According to DFT (r2SCAN), a dilute W dopant in B2 RuTi has a solution energy of W on the Ti site of 0.28 eV, a Ti-site substitutional solution enthalpy of W at solute saturation of 0.34 eV, a volume change per W atom substituting for Ti of 0.8 Å3 and a W–vacancy binding energy for W on the Ti site of 0.42 eV.